trigonal BaInAlGe2 (P3m1, #156) by DFT (r2SCAN) (remark: without LO-TO splitting) -> highest zone-center phonon frequency 252 cm-1
tetragonal BeCdO2 (I-42d, #122), at p = 12 GPa by MS-PBEl -> volume 10 Å³/atom